DFT results

Q: What does RPA@r2SCAN give for hexagonal IrRu3 (P63/mmc)?
A: The energy of mixing from Ru and Ir in the P63/mmc structure is -85.11 meV/atom.